Calculated properties

Compound; Space group; Theory; G-modulus [GPa]; Modulus of elasticity [GPa]
cubic NiRe₃; Pm-3m, #221; r2SCAN; 164; 427
cubic ordered BaZr₀.₇₅Ti₀.₂₅O₃; Im-3m, #229; r2SCAN+rVV10; 103; 256
CuMnInSe3; Cm; r2SCAN+rVV10; 19; 52
K7NaPb4Cl16; Cm; r2SCAN+rVV10; 8; 22
orthorhombic Ni₃Fe₂; Cmmm, #65; r2SCAN; 94; 244
Y5Sb3; P63/mcm; r2SCAN; 41; 104
cubic AgRuLa₄; F-43m, #216; r2SCAN; 9; 26
PrFe3(BO3)4; R32; r2SCAN+U; 56; 151
LaCu4Al6; Pbam; r2SCAN; 54; 137
Fe2Co3Ge; Cmmm; r2SCAN; 105; 267
cubic W₇NbTa₂₄; Fm-3m, #225; r2SCAN; 67; 184
monoclinic Mo₂Tl₂TeO₉; C2/c, #15; r2SCAN+rVV10; 15; 40
hexagonal InPd₂Ce; P6₃/mmc, #194; r2SCAN; 31; 84
orthorhombic Ga₈Pt₂Co₃; Cmmm, #65; PBEsol; 52; 140
triclinic Zn₄Cr₃SbP₈O₂₈; P1, #1; r2SCAN+U; 38; 98
Ca3BiMn4O12; Pm; r2SCAN; 91; 236